Computed values

According to GGA-PBEsol, substitutional Os on the Ta site at the 1/2⟨111⟩ screw dislocation in Ta [Im-3m] (b = 1/2⟨111⟩, line direction ⟨111⟩, defect spacing of 8.5 Å along the line) has a distance from Os to its nearest atom (in the bulk) of 2.78 Å and a Löwdin charge of Os (in the bulk) of 0.25 e.